PW6B95-D3(BJ)//ωB97X-D3(BJ) predicts that MoOF$_4$ + Al(CH$_3$)$_3$ → MoO(CH$_3$)F$_3$ + Al(CH$_3$)$_2$F (gas-phase ligand exchange) (remark: not checked against measurements) has a heat of reaction ΔH at 298 K of -84.9 kJ mol⁻¹.
r2SCAN+rVV10 predicts that molybdenum (100) surface, bare before adsorption, with 5.1 × 10¹⁴ F atoms/cm² adsorbed (lateral cell area of 0.79 nm²) (remark: r2SCAN+rVV10's magnetism here may be an artefact) has a pre-modification mean Bader charge of surface Mo that becomes bonded to 1 added F of -0.10 e, a mean net atomic charge (Bader) after modification, surface Mo with 1 added F neighbors of 0.26 e, a mean d(Mo–Mo) of intact back bonds, pre-modification, surface Mo receiving 1 added F of 2.713 Å and an average length of the unbroken Mo–Mo back bonds after surface modification, for surface Mo atoms with 1 added F attached of 2.818 Å.
rev-vdW-DF2 gives the dissociation of adsorbed CH$_3$C(N)CH$_2$O into adsorbed CH$_3$C(CH$_2$)N and O on Cu(111) a C-O bond length in the transition state (breaking bond) of 2.17 Å, a TS imaginary mode frequency with a frozen slab (absolute value) of 287 cm-1, a net Bader charge on the adsorbate in the activated complex of -1.33 e and a change in forward activation energy on including zero-point energy of -0.06 eV.
rev-vdW-DF2 gives a vertical stack of GaSe-type monolayer AlTe (top) and polar monolayer α-In$_2$Se$_3$ (bottom) (1×1 on 1×1 cells, the polar layer strained to fit, the polar layer's dipole away from GaSe-type AlTe, which lies on its sixfold side) (remark: not checked against measurements) a valence band edge of GaSe-type AlTe relative to the vacuum below the polar layer of -4.689 eV, a conduction band offset (GaSe-type AlTe's edge minus the polar layer's) of 1.537 eV and a conduction band edge of GaSe-type AlTe relative to the vacuum below the polar layer of -2.939 eV.
r²SCAN predicts that interstitial Cu at the Lomer edge dislocation in elemental silicon (Si) (Fd-3m, no. 227) (Burgers vector 1/2⟨110⟩, line along ⟨110⟩, glide plane (001), core structure: 5/7 ring, one defect per 15.4 Å of line) (remark: the crystal between the cell's cores is strongly sheared) has a nearest-neighbour distance of Cu in the bulk, charge state +1 of 2.42 Å and a Lowdin charge of Cu, bulk defect in charge state +1 of 0.88 e.
HSE06 + one-dimensional multiphonon theory gives the Al vacancy in aluminium nitride (AlN) (total spin moment of 1 μB in the -2 charge state and 0 μB in the -3 charge state, with a metastable structure in the -2 charge state) (remark: the carrier changes its orbital on the way; from an extrapolated curve; other routes probably dominate; such values missed their lab check badly, and real capture can be far faster) a σ$_p$(T = 300 K) for direct multiphonon capture of a hole at a defect of charge -3 of 4.4e-23 cm², a σ$_p$(T = 150 K) for direct multiphonon capture of a hole at a defect of charge -3 of 3e-23 cm², a σ$_p$(T = 450 K) for direct multiphonon capture of a hole at a defect of charge -3 of 1.6e-22 cm², a C$_p$ (300 K, direct multiphonon capture, defect charge q = -3 before capture) of 4e-16 cm³/s and an activation energy of the hole capture cross section near 300 K for charge state -3 of 0.05 eV.
optB88-vdW//rev-vdW-DF2 predicts that the reaction CH3C(C)C(CH2)CH3* → CH3C(CH2)C(C)CH2* + H* on Ru(10-15) (remark: the same calculation in rev-vdW-DF2 missed its lab check) has a barrier height from the adsorbed reactant to the transition state of 0.19 eV.
RPBE//r2SCAN+rVV10 gives the reaction O-MoOCl3* + H2O → O-MoCl3(OH)2* (addition across a double bond; following O-H* + MoOCl4 → O-MoOCl3* + HCl; the grafted Mo is bonded to one O of the surface) on hydroxylated α-cristobalite SiO$_2$(101) with 4.9 single silanols per nm² (1.63 nm² slab cell) (remark: not checked against measurements) an E$_{ads}$ of the unreacted molecule (negative = bound) of -0.49 eV, a reaction energy with the separated reactants as the zero of energy, to the product of 0.61 eV and an energy of the product at the best site found, relative to the separated reactants of 0.55 eV.
HSE06 predicts that O at an interstitial site in β-trisilicon tetranitride (charge +1, spin 1/2, about C1 symmetry, nucleus: Si with 4 N at 1.69 to 1.80 Å, 1.8 Å from the atom with the most spin, the lower in isotropic coupling's size of 2 such) (remark: the isotropic part lacks core polarization) has a Fermi-contact hyperfine coupling a for silicon-29 of 15.5 MHz and an axial spin-dipolar term b of the ²⁹Si A-tensor (A∥ = a$_{iso}$ + 2b) of -0.75 MHz.
r2SCAN+rVV10 gives NF$_3$ on a fluorinated rutile TiO$_2$(110) slab with 5.2 terminal and 5.2 bridging F per square nanometre (adsorbed without dissociation, 0.87/nm²) (remark: the surface is metastable, as it has a lower form) a net Bader charge of the adsorbate of 0.00 e and a change in vacuum level on adsorption of -0.12 eV.
harmonic transition-state theory on RPBE//rev-vdW-DF2 gives the reaction RhCp(CO)2* + O* → RhCp(CO)* + CO2* on Rh(111) precovered with 10.2 O per nm² (simulation cell of 1.57 nm² in the surface plane) (remark: may be too fast, as any rise to the separated fragments isn't counted) a log10 of the forward rate constant in site⁻¹ s⁻¹ at 200 °C and unit coverages of -0.3, a log10 of the forward rate constant in site⁻¹ s⁻¹ at 300 °C and unit coverages of 2.0 and a log10 of the forward rate constant in site⁻¹ s⁻¹ at 400 °C and unit coverages of 3.7.
r²SCAN gives interstitial Ga in InGaZnO4 (P2/m) (with its cations ordered, in its lowest form at each charge) (remark: the same atoms are lower as another defect; not checked against measurements) a defect relaxation volume in charge state +1 at E$_F$ = E$_{VBM}$ of 25.4 Å3, a defect relaxation volume in charge state +1 at E$_F$ = E$_{CBM}$ of 28.6 Å3, a strain derivative of the defect formation energy, dE_f/dε, for biaxial tension in the (001) plane, q = +1, E$_F$ at the VBM of 81 meV/% and a strain derivative of the defect formation energy under uniaxial tension along [100], charge state +1, Fermi level at the VBM of 20 meV/%.